Zr2MgAl (space group Cmmm) | GGA-PBEsol (remark: doubtful) | mean carrier speed at the Fermi energy 3.132 10⁵ m/s
LaAlSi (space group P-6m2, hexagonal), constrained to the LaAlGe lattice | HISS (remark: doubtful) | mean carrier speed at the Fermi energy 4.640 10⁵ m/s
Y2NiMg (space group P4/mmm) | HSE (remark: doubtful) | mean carrier speed at the Fermi energy 4.891 10⁵ m/s
Re3Ga (space group Fm-3m, cubic) | GGA-PBEsol (remark: doubtful) | mean carrier speed at the Fermi energy 3.514 10⁵ m/s